First-principles data

compound	space group	case	experimental value	method	result
CdTe (cadmium telluride)	-	temperature: 300	thermal conductivity = 0.06 W/(cm K) (zincblende)	HSE	κ_L along c at 300 K (HSE06, phonon BTE) 6.84 W/mK
Co2HoSi2	#139	-	-	r2SCAN+rVV10	width of the energy window where the principal components of Re ε differ in sign 0.00 eV; C* 6; CIE 1976 lightness (L*) 72; a* (+ red, − green) 5; b* value 4; plasma energy (minimum over polarisation directions) 3.49 eV